First-principles data

Cd2HgSSeTe2Zn in Pmm2 by LDA (remark: doubtful: it includes the strain energy of another functional's geometry) → energy of mixing from Cd2HgZnSe3S and Cd2HgZnTe3S in the Pmm2 structure 17.14 meV/atom